{"formula": "ZrTiSi2", "sg": "Pmc21", "xc": "PET-MAD-S 1.6 (machine-learned potential)", "incompressibility [GPa]": 134}
{"formula": "CuPt-ordered Ga2AsSb", "sg": "R3m", "case": "(11-20) surface, 4.2 Å film", "lab value": "bulk GaAs0.5Sb0.5 (alloy, F-43m): band gap = 0.81 eV", "xc": "PBE", "calculated band gap [eV]": 1.21}